DFT results

| Compound | Case | Method | Remark | Result |
|---|---|---|---|---|
| 6-atom Cu cluster on hydroxylated monoclinic HfO2(-111), with 2.3 terminal OH and 2.3 bridging OH per nm² | best structure from the search, no reaction with the substrate | r²SCAN+rVV10 | this method missed its lab check | energy released per atom when isolated adatoms aggregate into the cluster (positive if exothermic) 1.29 eV; single-atom removal energy, referenced to an isolated adatom on the surface 1.41 eV; E/atom above the bulk metal 1.43 eV; average energy per atom needed to remove all atoms of the cluster from the surface to vacuum as free atoms 2.71 eV; fragmentation energy, N → 4 + 2 atoms, both fragments adsorbed 0.22 eV; fragmentation energy, N → 3 + 3 atoms, both fragments adsorbed 1.37 eV |
| a 4-atom W cluster on W(110) | lowest form found, unreacted with the surface | r²SCAN+rVV10 | this method missed its lab check | energy released per atom when isolated adatoms aggregate into the cluster (positive if exothermic) 0.43 eV; single-atom removal energy, referenced to an isolated adatom on the surface 1.05 eV; E/atom above the bulk metal 1.02 eV; average energy per atom needed to remove all atoms of the cluster from the surface to vacuum as free atoms 7.33 eV; fragmentation energy, N → 2 + 2 atoms, both fragments adsorbed 1.27 eV |